DFT results

orthorhombic Ra4Te3Se (space group Cmmm); r2SCAN + spin-orbit coupling; valence-band spin splitting 0.00 meV; k-linear spin-splitting coefficient of the valence band 0.00 eV Å; spin splitting ΔCB 0.00 meV; coefficient α of the linear-in-k spin splitting in the conduction band 0.00 eV Å
trigonal KCdAu3(CN)6 (space group P312); r2SCAN + spin-orbit coupling; valence-band spin splitting 0.00 meV; spin splitting ΔCB 0.00 meV
Ba2H3Br (space group P-3m1); r2SCAN + spin-orbit coupling; valence-band spin splitting 0.00 meV; k-linear spin-splitting coefficient of the valence band 0.00 eV Å; spin splitting ΔCB 0.00 meV; coefficient α of the linear-in-k spin splitting in the conduction band 0.00 eV Å
C19H15F3N2 (space group P-1); r2SCAN + spin-orbit coupling; valence-band spin splitting 0.00 meV; k-linear spin-splitting coefficient of the valence band 0.00 eV Å; spin splitting ΔCB 0.00 meV; coefficient α of the linear-in-k spin splitting in the conduction band 0.00 eV Å
tetragonal BaAtF (space group P4/nmm); r2SCAN + spin-orbit coupling; valence-band spin splitting 0.00 meV; k-linear spin-splitting coefficient of the valence band 0.00 eV Å; spin splitting ΔCB 0.00 meV; coefficient α of the linear-in-k spin splitting in the conduction band 0.00 eV Å
Na2Pt(SeO3)2 (space group C2/m); r2SCAN + spin-orbit coupling; valence-band spin splitting 0.00 meV; k-linear spin-splitting coefficient of the valence band 0.00 eV Å; spin splitting ΔCB 0.00 meV; coefficient α of the linear-in-k spin splitting in the conduction band 0.00 eV Å
monoclinic K3Ca2PaS6 (space group C2/m); r2SCAN + spin-orbit coupling; valence-band spin splitting 0.00 meV; k-linear spin-splitting coefficient of the valence band 0.00 eV Å; spin splitting ΔCB 0.00 meV; coefficient α of the linear-in-k spin splitting in the conduction band 0.00 eV Å
orthorhombic Sn2IF3 (space group Cmcm); r2SCAN + spin-orbit coupling; valence-band spin splitting 0.00 meV; k-linear spin-splitting coefficient of the valence band 0.00 eV Å; spin splitting ΔCB 0.00 meV; coefficient α of the linear-in-k spin splitting in the conduction band 0.00 eV Å
orthorhombic NaTaSb2O8 (space group Cmmm); r2SCAN + spin-orbit coupling; valence-band spin splitting 0.00 meV; k-linear spin-splitting coefficient of the valence band 0.00 eV Å; spin splitting ΔCB 0.00 meV; coefficient α of the linear-in-k spin splitting in the conduction band 0.00 eV Å
Ba2YF7 (space group Pnma); r2SCAN + spin-orbit coupling; valence-band spin splitting 0.00 meV; k-linear spin-splitting coefficient of the valence band 0.00 eV Å; spin splitting ΔCB 0.00 meV; coefficient α of the linear-in-k spin splitting in the conduction band 0.00 eV Å
tetragonal Na2PtBr4 (space group I4/mmm); r2SCAN + spin-orbit coupling; valence-band spin splitting 0.00 meV; k-linear spin-splitting coefficient of the valence band 0.00 eV Å; spin splitting ΔCB 0.00 meV; coefficient α of the linear-in-k spin splitting in the conduction band 0.00 eV Å
monoclinic Rb2Na2ThS4 (space group C2/m); r2SCAN + spin-orbit coupling; valence-band spin splitting 0.00 meV; k-linear spin-splitting coefficient of the valence band 0.00 eV Å; spin splitting ΔCB 0.00 meV; coefficient α of the linear-in-k spin splitting in the conduction band 0.00 eV Å
monoclinic BiInO4 (space group P2/c); r2SCAN + spin-orbit coupling; valence-band spin splitting 0.00 meV; k-linear spin-splitting coefficient of the valence band 0.00 eV Å; spin splitting ΔCB 0.00 meV; coefficient α of the linear-in-k spin splitting in the conduction band 0.00 eV Å
orthorhombic Y3SbO7 (space group Cmcm); r2SCAN + spin-orbit coupling; valence-band spin splitting 0.00 meV; k-linear spin-splitting coefficient of the valence band 0.00 eV Å; spin splitting ΔCB 0.00 meV; coefficient α of the linear-in-k spin splitting in the conduction band 0.00 eV Å
tetragonal LiZnInF6 (space group P42nm); r2SCAN + spin-orbit coupling; valence-band spin splitting 1 meV; spin splitting ΔCB 0.00 meV
Ca2CeF8 (space group C2/m); r2SCAN + spin-orbit coupling; valence-band spin splitting 0.00 meV; k-linear spin-splitting coefficient of the valence band 0.00 eV Å; spin splitting ΔCB 0.00 meV; coefficient α of the linear-in-k spin splitting in the conduction band 0.00 eV Å
triclinic C4H10BaN8O6 (space group P-1); r2SCAN + spin-orbit coupling; valence-band spin splitting 0.00 meV; k-linear spin-splitting coefficient of the valence band 0.00 eV Å; spin splitting ΔCB 0.00 meV; coefficient α of the linear-in-k spin splitting in the conduction band 0.00 eV Å
monoclinic K4Mo5O15(SeO3)2·2H2O (space group C2); r2SCAN + spin-orbit coupling; valence-band spin splitting 0.00 meV; spin splitting ΔCB 0.00 meV
triclinic C15H9N3O2 (space group P-1); r2SCAN + spin-orbit coupling; valence-band spin splitting 0.00 meV; k-linear spin-splitting coefficient of the valence band 0.00 eV Å; spin splitting ΔCB 0.00 meV; coefficient α of the linear-in-k spin splitting in the conduction band 0.00 eV Å
BaCeS3 (space group Pnma); r2SCAN + spin-orbit coupling; valence-band spin splitting 0.00 meV; k-linear spin-splitting coefficient of the valence band 0.00 eV Å; spin splitting ΔCB 0.00 meV; coefficient α of the linear-in-k spin splitting in the conduction band 0.00 eV Å
Cs2SiTeSeS (space group C2/m); r2SCAN + spin-orbit coupling; valence-band spin splitting 0.00 meV; k-linear spin-splitting coefficient of the valence band 0.00 eV Å; spin splitting ΔCB 0.00 meV; coefficient α of the linear-in-k spin splitting in the conduction band 0.00 eV Å
tetragonal La5CuS8 (space group I-4); r2SCAN + spin-orbit coupling; valence-band spin splitting 1 meV; spin splitting ΔCB 0.00 meV
rhombohedral CdGaSbTe (space group R3m); r2SCAN + spin-orbit coupling; valence-band spin splitting 0.00 meV; k-linear spin-splitting coefficient of the valence band 0.06 eV Å; spin splitting ΔCB 3 meV; coefficient α of the linear-in-k spin splitting in the conduction band 0.89 eV Å
monoclinic WO2(TeO3) (space group Cc); r2SCAN + spin-orbit coupling; valence-band spin splitting 0.00 meV; spin splitting ΔCB 34 meV; coefficient α of the linear-in-k spin splitting in the conduction band 0.23 eV Å
monoclinic LiGa(BO3)(OH)·H2O (space group Cc); r2SCAN + spin-orbit coupling; valence-band spin splitting 2 meV; spin splitting ΔCB 0.00 meV
orthorhombic Ga(NH3)F3 (space group Aem2); r2SCAN + spin-orbit coupling; valence-band spin splitting 2 meV; spin splitting ΔCB 0.00 meV
triclinic C15H10ClFO (space group P-1); r2SCAN + spin-orbit coupling; valence-band spin splitting 0.00 meV; k-linear spin-splitting coefficient of the valence band 0.00 eV Å; spin splitting ΔCB 0.00 meV; coefficient α of the linear-in-k spin splitting in the conduction band 0.00 eV Å
orthorhombic K2SnO2 (space group P212121); r2SCAN + spin-orbit coupling; valence-band spin splitting 0.00 meV; k-linear spin-splitting coefficient of the valence band 0.06 eV Å; spin splitting ΔCB 9 meV; coefficient α of the linear-in-k spin splitting in the conduction band 0.10 eV Å
rhombohedral K4CdBr6 (space group R-3c); r2SCAN + spin-orbit coupling; valence-band spin splitting 0.00 meV; k-linear spin-splitting coefficient of the valence band 0.00 eV Å; spin splitting ΔCB 0.00 meV; coefficient α of the linear-in-k spin splitting in the conduction band 0.00 eV Å
indium β-alumina (InAl11O17); r2SCAN + spin-orbit coupling; valence-band spin splitting 0.00 meV; k-linear spin-splitting coefficient of the valence band 0.00 eV Å; spin splitting ΔCB 0.00 meV; coefficient α of the linear-in-k spin splitting in the conduction band 0.00 eV Å
Tl2Hg3F8 (space group C2/m); r2SCAN + spin-orbit coupling; valence-band spin splitting 0.00 meV; k-linear spin-splitting coefficient of the valence band 0.00 eV Å; spin splitting ΔCB 0.00 meV; coefficient α of the linear-in-k spin splitting in the conduction band 0.00 eV Å
monoclinic K2IF7 (space group C2/c); r2SCAN + spin-orbit coupling; valence-band spin splitting 0.00 meV; k-linear spin-splitting coefficient of the valence band 0.00 eV Å; spin splitting ΔCB 0.00 meV; coefficient α of the linear-in-k spin splitting in the conduction band 0.00 eV Å